thortveitite-type indium germanate [C2/m, monoclinic]
functional: r2SCAN meta-GGA
mass density: 5.66 g/cc
ΔE vs. competing phases: -5 meV/atom
cohesive energy: 4.79 eV/atom

BeCl4Cr [P42/mcm, tetragonal]
functional: r2SCAN+U
mass density: 1.98 g/cc
ΔE vs. competing phases: 45 meV/atom

barium selenite [P213, cubic]
functional: DFT (PBE)
mass density: 4.38 g/cc
ΔE vs. competing phases: 53 meV/atom
cohesive energy: 4.63 eV/atom

rubidium tetrachloroferrate(III) [I-42m, tetragonal]
functional: r2SCAN+U
mass density: 2.31 g/cc
ΔE vs. competing phases: -54 meV/atom

chalcopyrite AgFeSe2
functional: r2SCAN meta-GGA
mass density: 5.56 g/cc
cohesive energy: 3.47 eV/atom

double perovskite Br6Cs2CuIn
functional: r2SCAN meta-GGA
mass density: 4.87 g/cc
ΔE vs. competing phases: 31 meV/atom
cohesive energy: 2.89 eV/atom

Th2CH3 [P-3m1]
functional: r2SCAN meta-GGA
mass density: 10.15 g/cc
cohesive energy: 5.02 eV/atom
N(EF): 0.281 per eV per atom

BaCdH4 [I41/a, tetragonal]
functional: r2SCAN meta-GGA
mass density: 4.38 g/cc
ΔE vs. competing phases: 21 meV/atom
cohesive energy: 2.38 eV/atom

FLiBe [Cm, monoclinic]
functional: r2SCAN meta-GGA
mass density: 2.64 g/cc
ΔE vs. competing phases: 40 meV/atom
cohesive energy: 4.79 eV/atom

P4O6S4 [I-4c2]
functional: r2SCAN+D4
mass density: 2.15 g/cc
ΔE vs. competing phases: 27 meV/atom

Cs2InAsI6 [Fm-3m]
functional: r2SCAN+rVV10
mass density: 4.75 g/cc
ΔE vs. competing phases: 98 meV/atom
cohesive energy: 2.54 eV/atom
N(EF): 0.01 per eV per atom

manganese(III) fluoride [C2/c, monoclinic]
functional: r2SCAN+U
mass density: 3.67 g/cc
lab value: density 3.701 g/cm³ (monoclinic, VF3 type, powder, 291 K, X-ray diffraction)

F2O3V4 [P-3m1, trigonal]
functional: r2SCAN+U+rVV10
mass density: 5.02 g/cc
ΔE vs. competing phases: 44 meV/atom

BPO4 [Cc]
functional: r2SCAN meta-GGA
mass density: 2.72 g/cc
ΔE vs. competing phases: 11 meV/atom
cohesive energy: 5.96 eV/atom
lab value: BPO4 (tetragonal, I-4): density 2.804 g/cm³ (X-ray density, grown by chemical transport)

Cr3Li2S6 [C2/m, monoclinic]
functional: DFT (PBE)
mass density: 3.31 g/cc
ΔE vs. competing phases: 27 meV/atom
cohesive energy: 3.99 eV/atom
N(EF): 0.25 per eV per atom

AgCeOP [R-3m, rhombohedral]
functional: r2SCAN+rVV10
mass density: 6.99 g/cc
ΔE vs. competing phases: 82 meV/atom
cohesive energy: 5.32 eV/atom

AgCd3CsTe4 [C222, orthorhombic]
functional: r2SCAN+rVV10
mass density: 5.81 g/cc
ΔE vs. competing phases: 32 meV/atom
cohesive energy: 2.59 eV/atom

cesium perchlorate [P-3m1, trigonal]
functional: r2SCAN meta-GGA
mass density: 3.26 g/cc
ΔE vs. competing phases: 55 meV/atom
cohesive energy: 2.94 eV/atom
lab value: CsClO4 (orthorhombic, Pnma): density 3.327 g/cm³ (277 K)

BiCs2F6Tl [Fm-3m, cubic]
functional: r2SCAN+rVV10
mass density: 5.76 g/cc
ΔE vs. competing phases: 41 meV/atom
cohesive energy: 3.81 eV/atom

CuF6FeRb2 [Fm-3m, cubic]
functional: r2SCAN meta-GGA
mass density: 4.67 g/cc
ΔE vs. competing phases: 48 meV/atom
cohesive energy: 4.09 eV/atom

AlO6Ti2Tl [Cmcm, orthorhombic]
functional: r2SCAN+rVV10
mass density: 5.29 g/cc
ΔE vs. competing phases: 23 meV/atom
cohesive energy: 6.28 eV/atom

N2SeU2 [P-3m1, trigonal]
functional: DFT (PBE)
mass density: 11.06 g/cc
ΔE vs. competing phases: -115 meV/atom
cohesive energy: 6.61 eV/atom
N(EF): 1.74 per eV per atom

CoFe2O6Tc [R32, rhombohedral]
functional: r2SCAN+U
mass density: 5.81 g/cc
ΔE vs. competing phases: 32 meV/atom

BeF4KLi [P63, hexagonal]
functional: r2SCAN+rVV10
mass density: 2.37 g/cc
ΔE vs. competing phases: 4 meV/atom
cohesive energy: 4.78 eV/atom